When Na4Hf2Si3O12 (R-3c) is calculated with r²SCAN, the mean atomic volume is 12.7 Å3/atom.
We ran HSE06, with the vacuum from r2SCAN+rVV10 on the LiScU2O4Cl8(010) surface (C2/m) and found that its electron affinity χ of the lowest-energy surface calculated with HSE06 is 5.31 eV.